First-principles data

compound, symmetry, case, functional, result
copper gallium aluminum telluride (CuGa4AlTe8), "P-42m, tetragonal", "[001] axis strained by +3%, remaining dimensions unchanged", r²SCAN, median energy of optical excitations 3.810 eV; ΔE vs. the undeformed cell 4.388 meV atom⁻¹; applied uniaxial stress (σ > 0 for tension) 1.531 GPa
CdAs2, I4122, +1% biaxial strain in the (110) plane, r2SCAN+D3(BJ), median energy of optical excitations 3.305 eV
ilmenite-type ZnGeO3, "R-3, rhombohedral", -1.5% (11-20) biaxial strain, r²SCAN, median energy of optical excitations 10.88 eV; ΔE vs. the undeformed cell 5.232 meV atom⁻¹; mean in-plane normal stress in the tension-positive convention -5.473 GPa
W2MoS2Se2Te2, "P3m1, trigonal", -, LDA, median energy of optical excitations 3.643 eV
BaGeAs2O8, "C2/m, monoclinic", +1.6% (001) biaxial strain, r²SCAN, median energy of optical excitations 10.62 eV; ΔE vs. the undeformed cell 3.804 meV atom⁻¹; mean in-plane normal stress in the tension-positive convention 2.976 GPa
platinum thallium fluoride (PtTl2F6), "P-3m1, trigonal", uniaxially strained by +3% along [1-100], PBEsol, median energy of optical excitations 6.841 eV; ΔE vs. the undeformed cell 1.064 meV atom⁻¹; applied uniaxial stress (σ > 0 for tension) 0.822 GPa
calcite-type GaBO3, -, lattice fixed to that of IrBO3, MGGAC, median energy of optical excitations 11.93 eV
AuNCO, "Pm, monoclinic", -, G0W0+BSE, median energy of optical excitations 4.724 eV